| crystal | case | functional | remark | result |
|---|---|---|---|---|
| 2H-WSe2:Re (P63/mmc, 12.5% W-site substitution, [Re] = 2.0×10²¹ cm⁻³) | layered bulk, q = 0 dopants in a periodic supercell, cell fixed at the host r2SCAN+rVV10 lattice, dopant site mm2, spin-orbit coupling not included | TASK on r2SCAN+rVV10 geometries | not checked against measurements; another form is close in energy, and other methods may prefer it; its carriers are neither clearly free nor bound | energy of the conduction valley at 0.25 of the way from K to H relative to the band edge (undoped host) 0.096 eV; depth of the valence valley at K below the valence band edge (undoped host) 0.222 eV; change on doping in the depth of the valence valley at K below the valence band edge -0.114 eV |
| W-site-doped 2H-WS2 (P63/mmc) with an atomic ratio Fe/(W + Fe) of 4.17% (7.7×10²⁰ cm⁻³) | bulk layered crystal, neutral periodic doping, lattice not relaxed after doping (undoped r2SCAN+rVV10), site symmetry -6m2, without SOC | TASK on r2SCAN+rVV10 geometries | not checked against measurements; another form is close in energy, and other methods may prefer it | energy of the conduction valley at 0.25 of the way from K to H relative to the band edge (undoped host) 0.023 eV |
| Se-site-doped 2H-MoSe2 (P63/mmc) with an atomic ratio F/(Se + F) of 1% (3.2×10²⁰ cm⁻³) | bulk layered crystal, periodic neutral dopants, undoped r2SCAN+rVV10 lattice, site symmetry m, no SOC | LAK on r2SCAN+rVV10 geometries | not checked against measurements; another form is close in energy, and other methods may prefer it | energy of the conduction valley at 0.25 of the way from K to H relative to the band edge (undoped host) 0.172 eV; change on doping in the energy of the conduction valley at 0.25 of the way from K to H relative to the band edge -0.025 eV; depth of the valence valley at K below the valence band edge (undoped host) 0.313 eV; change on doping in the depth of the valence valley at K below the valence band edge 0.002 eV |
| 2H-WSe2:V (P63/mmc, 12.5% W-site substitution, [V] = 2.0×10²¹ cm⁻³) | bulk layered structure, periodically repeated neutral impurities, r2SCAN+rVV10 lattice of the pure host, spin-orbit coupling not included | r2SCAN on r2SCAN+rVV10 geometries | not checked against measurements | energy of the conduction valley at 0.25 of the way from K to H relative to the band edge (undoped host) 0.255 eV; change on doping in the energy of the conduction valley at 0.25 of the way from K to H relative to the band edge -0.081 eV; depth of the valence valley at K below the valence band edge (undoped host) 0.225 eV; change on doping in the depth of the valence valley at K below the valence band edge 0.074 eV |
| 2H-MoSe2:Cl (P63/mmc, 6.25% Se-site substitution, [Cl] = 2.0×10²¹ cm⁻³) | bulk layered, fixed cell of the undoped crystal (r2SCAN+rVV10), periodic neutral dopants, 3m site, SOC excluded | r2SCAN on r2SCAN+rVV10 geometries | not checked against measurements; another form is close in energy, and other methods may prefer it | energy of the conduction valley at 0.25 of the way from K to H relative to the band edge (undoped host) 0.179 eV; change on doping in the energy of the conduction valley at 0.25 of the way from K to H relative to the band edge 0.104 eV; depth of the valence valley at K below the valence band edge (undoped host) 0.323 eV; change on doping in the depth of the valence valley at K below the valence band edge -0.032 eV |
| Se-site-doped 2H-WSe2 (P63/mmc) with an atomic ratio S/(Se + S) of 2.08% (6.7×10²⁰ cm⁻³) | bulk layered structure, periodically repeated neutral impurities, r2SCAN+rVV10 lattice of the pure host, spin-orbit coupling not included | TASK on r2SCAN+rVV10 geometries | not checked against measurements | energy of the conduction valley at 0.25 of the way from K to H relative to the band edge (undoped host) 0.096 eV; change on doping in the energy of the conduction valley at 0.25 of the way from K to H relative to the band edge -0.009 eV; depth of the valence valley at K below the valence band edge (undoped host) 0.222 eV; change on doping in the depth of the valence valley at K below the valence band edge 0.013 eV |